Computed values

crystal; functional; remark; reaction energy with each species adsorbed separately [eV]
the reaction CCCCC* → CCC* + C2* on Ir(211); optB88-vdW//rev-vdW-DF2; not checked against measurements; -0.35